First-principles data

DFT-r2SCAN gives rubidium platinum fluoride (RbPtF6) (space group P-1) a rubidium 4p occupation number per atom of 6.0, an occupied Rb 4p band centre relative to the VBM of -7.52 eV, a platinum 5d occupation number per atom of 7.0, an occupied Pt 5d band centre relative to the VBM of -4.42 eV, a fluorine 2p occupation number per atom of 5.5 and an occupied F 2p band centre relative to the VBM of -3.15 eV.
r2SCAN+rVV10 predicts that C11H10N2O3 (space group P-1) has a carbon 2p occupation number per atom of 2.7, an occupied C 2p band centre relative to the VBM of -4.72 eV, a hydrogen 1s occupation number per atom of 0.7, an occupied H 1s band centre relative to the VBM of -5.10 eV, an oxygen 2p occupation number per atom of 4.4 and an occupied O 2p band centre relative to the VBM of -3.34 eV.
DFT-r2SCAN gives La4Ir2In5 (space group P2/m) a lanthanum 5d occupation number per atom of 2.1, a lanthanum 5d band centre (filled states only, Fermi level at zero) of -2.38 eV, a lanthanum 4f occupation number per atom of 0.2, a lanthanum 4f band centre (filled states only, Fermi level at zero) of -1.68 eV, an iridium 5d occupation number per atom of 8.0 and an iridium 5d band centre (filled states only, Fermi level at zero) of -2.46 eV.
DFT-r2SCAN gives radium lanthanum iridium oxide (Ra2LaIrO6) (space group Fm-3m) an oxygen 2p occupation number per atom of 5.0 and an oxygen 2p band centre (filled states only, Fermi level at zero) of -3.45 eV.
r2SCAN+rVV10 gives C (space group P6/mmm) a carbon 2p occupation number per atom of 2.9 and a carbon 2p band centre (filled states only, Fermi level at zero) of -7.14 eV.
DFT-r2SCAN predicts that Ta6MnSn2 (space group P-62m) has a tin 5p occupation number per atom of 3.0 and a tin 5p band centre (filled states only, Fermi level at zero) of -3.83 eV.
DFT-r2SCAN predicts that Sr2Na2TeO6 (space group C2/m) has a tellurium 5s occupation number per atom of 0.7, an occupied Te 5s band centre relative to the VBM of -8.47 eV, a tellurium 5p occupation number per atom of 1.3, an occupied Te 5p band centre relative to the VBM of -4.45 eV, an oxygen 2p occupation number per atom of 5.2 and an occupied O 2p band centre relative to the VBM of -1.56 eV.
DFT-r2SCAN gives intermetallic Ta2Ru3Ga (space group P4/mmm) a gallium 4p occupation number per atom of 2.2 and a gallium 4p band centre (filled states only, Fermi level at zero) of -4.46 eV.
DFT-r2SCAN predicts that CsCr3S5 (space group C2/m) has a cesium 5p occupation number per atom of 5.9, an occupied Cs 5p band centre relative to the VBM of -8.59 eV, a chromium 3d occupation number per atom of 4.7, an occupied Cr 3d band centre relative to the VBM of -2.21 eV, a sulfur 3p occupation number per atom of 4.8 and an occupied S 3p band centre relative to the VBM of -2.89 eV.
DFT-r2SCAN gives rubidium thallium mercury fluoride (RbTlHg2F8) (space group P2/m) a rubidium 4p occupation number per atom of 6.0, an occupied Rb 4p band centre relative to the VBM of -6.78 eV, a thallium 6s occupation number per atom of 0.7, an occupied Tl 6s band centre relative to the VBM of -5.03 eV, a thallium 6p occupation number per atom of 0.5 and an occupied Tl 6p band centre relative to the VBM of -2.97 eV.
DFT-r2SCAN predicts that YPd4Ga2Al (space group R-3m) has a gallium 4p occupation number per atom of 2.3, a gallium 4p band centre (filled states only, Fermi level at zero) of -3.30 eV, an aluminum 3p occupation number per atom of 2.0 and an aluminum 3p band centre (filled states only, Fermi level at zero) of -4.57 eV.
DFT-r2SCAN gives SrPtAsO6 (space group P312) an oxygen 2p occupation number per atom of 4.9 and an oxygen 2p band centre (filled states only, Fermi level at zero) of -3.26 eV.
DFT-r2SCAN predicts that Ca2GaSi (space group Amm2) has a gallium 4s occupation number per atom of 1.4, a gallium 4s band centre (filled states only, Fermi level at zero) of -6.11 eV, a gallium 4p occupation number per atom of 2.9, a gallium 4p band centre (filled states only, Fermi level at zero) of -1.93 eV, a silicon 3p occupation number per atom of 3.7 and a silicon 3p band centre (filled states only, Fermi level at zero) of -1.97 eV.
DFT-r2SCAN predicts that strontium tin vanadium oxide (SrSnV2O8) (space group C2/c) has a tin 5s occupation number per atom of 0.6, an occupied Sn 5s band centre relative to the VBM of -6.23 eV, a tin 5p occupation number per atom of 0.8, an occupied Sn 5p band centre relative to the VBM of -3.94 eV, a vanadium 3d occupation number per atom of 2.9 and an occupied V 3d band centre relative to the VBM of -2.78 eV.
r2SCAN+rVV10 predicts that AuRbBrCl2 (space group C2/m) has a rubidium 4p occupation number per atom of 6.0, an occupied Rb 4p band centre relative to the VBM of -9.77 eV, a gold 5d occupation number per atom of 9.3, an occupied Au 5d band centre relative to the VBM of -3.15 eV, a bromine 4p occupation number per atom of 5.5 and an occupied Br 4p band centre relative to the VBM of -1.94 eV.
r2SCAN+U gives CoTe2O5 (space group Pbcn) an oxygen 2p occupation number per atom of 5.1 and an occupied O 2p band centre relative to the VBM of -3.73 eV.
DFT-r2SCAN gives titanium vanadium zinc carbide (TiV3Zn2C2) (space group P3m1) a carbon 2p occupation number per atom of 3.3 and a carbon 2p band centre (filled states only, Fermi level at zero) of -4.27 eV.
r2SCAN+rVV10 gives Rb6AuI3Br2 (space group C2/m) a bromine 4p occupation number per atom of 5.8 and an occupied Br 4p band centre relative to the VBM of -1.36 eV.
r2SCAN+rVV10 gives francium iron sulfide (Fr2FeS2) (space group Ibam) an iron 3d occupation number per atom of 6.4, an occupied Fe 3d band centre relative to the VBM of -3.04 eV, a sulfur 3p occupation number per atom of 5.2 and an occupied S 3p band centre relative to the VBM of -2.91 eV.
r2SCAN+rVV10 gives C2H6Se2 (space group Fdd2) a carbon 2p occupation number per atom of 3.4, an occupied C 2p band centre relative to the VBM of -5.21 eV, a hydrogen 1s occupation number per atom of 0.6, an occupied H 1s band centre relative to the VBM of -5.76 eV, a selenium 4p occupation number per atom of 4.1 and an occupied Se 4p band centre relative to the VBM of -2.39 eV.
DFT-r2SCAN predicts that intermetallic Y3CrAl3Sn2 (space group P-62m) has a tin 5s occupation number per atom of 1.2, a tin 5s band centre (filled states only, Fermi level at zero) of -7.97 eV, a tin 5p occupation number per atom of 3.0 and a tin 5p band centre (filled states only, Fermi level at zero) of -2.71 eV.
DFT-r2SCAN predicts that rubidium platinum osmium oxide (RbPtOsO6) (space group Imma) has an oxygen 2p occupation number per atom of 4.8 and an oxygen 2p band centre (filled states only, Fermi level at zero) of -3.94 eV.
DFT-r2SCAN gives Er8CoGa3 (space group P63mc) an erbium 5d occupation number per atom of 2.1, an erbium 5d band centre (filled states only, Fermi level at zero) of -1.73 eV, a cobalt 3d occupation number per atom of 7.9, a cobalt 3d band centre (filled states only, Fermi level at zero) of -1.68 eV, a gallium 4s occupation number per atom of 1.2 and a gallium 4s band centre (filled states only, Fermi level at zero) of -6.51 eV.
DFT-r2SCAN predicts that La3AsO3 (space group R-3) has an arsenic 4p occupation number per atom of 3.9, an occupied As 4p band centre relative to the VBM of -0.81 eV, an oxygen 2p occupation number per atom of 4.7 and an occupied O 2p band centre relative to the VBM of -3.63 eV.
r2SCAN+rVV10 predicts that C15H14F3N3O3 (space group P-1) has a carbon 2p occupation number per atom of 2.6, an occupied C 2p band centre relative to the VBM of -5.19 eV, a hydrogen 1s occupation number per atom of 0.7, an occupied H 1s band centre relative to the VBM of -5.58 eV, an oxygen 2p occupation number per atom of 4.4 and an occupied O 2p band centre relative to the VBM of -4.32 eV.
DFT-r2SCAN gives intermetallic Sc2Zn3Al3 (space group Pm) a scandium 3d occupation number per atom of 2.3, a scandium 3d band centre (filled states only, Fermi level at zero) of -1.81 eV, a zinc 3d occupation number per atom of 9.9, a zinc 3d band centre (filled states only, Fermi level at zero) of -7.55 eV, an aluminum 3p occupation number per atom of 2.7 and an aluminum 3p band centre (filled states only, Fermi level at zero) of -3.31 eV.
r2SCAN+rVV10 gives C3H9Br3P2 (space group P2_1/c) a carbon 2p occupation number per atom of 3.6, an occupied C 2p band centre relative to the VBM of -5.37 eV, a hydrogen 1s occupation number per atom of 0.6, an occupied H 1s band centre relative to the VBM of -5.50 eV, a phosphorus 3p occupation number per atom of 2.7 and a bromine 4p occupation number per atom of 5.4.
DFT-r2SCAN predicts that Ba4Au3In (space group Pmm2) has a barium 5p occupation number per atom of 6.0, a barium 5p band centre (filled states only, Fermi level at zero) of -14.27 eV, a gold 5d occupation number per atom of 9.8, a gold 5d band centre (filled states only, Fermi level at zero) of -4.53 eV, an indium 5s occupation number per atom of 1.7 and an indium 5s band centre (filled states only, Fermi level at zero) of -5.18 eV.
r2SCAN+rVV10 predicts that C24H32Cl2N8O2Pt (space group P-1) has a nitrogen 2p occupation number per atom of 3.5, an occupied N 2p band centre relative to the VBM of -5.27 eV, a hydrogen 1s occupation number per atom of 0.6, an occupied H 1s band centre relative to the VBM of -5.93 eV, a platinum 5d occupation number per atom of 8.5 and an occupied Pt 5d band centre relative to the VBM of -1.63 eV.
r2SCAN+rVV10 predicts that Ca3SnI8 (space group R-3m) has a tin 5s occupation number per atom of 2.0, an occupied Sn 5s band centre relative to the VBM of -5.26 eV, a tin 5p occupation number per atom of 1.7, an iodine 5p occupation number per atom of 5.6 and an occupied I 5p band centre relative to the VBM of -1.98 eV.
DFT-r2SCAN predicts that intermetallic Sr2CuAu3Ga4 (space group P-4m2) has a copper 3d occupation number per atom of 9.7, a copper 3d band centre (filled states only, Fermi level at zero) of -3.03 eV, a gold 5d occupation number per atom of 9.6, a gold 5d band centre (filled states only, Fermi level at zero) of -5.17 eV, a gallium 4s occupation number per atom of 1.4 and a gallium 4s band centre (filled states only, Fermi level at zero) of -6.30 eV.
DFT-r2SCAN predicts that intermetallic SrRhCu2 (space group R-3m) has a rhodium 4d occupation number per atom of 8.8, a rhodium 4d band centre (filled states only, Fermi level at zero) of -2.02 eV, a copper 3d occupation number per atom of 9.8 and a copper 3d band centre (filled states only, Fermi level at zero) of -2.99 eV.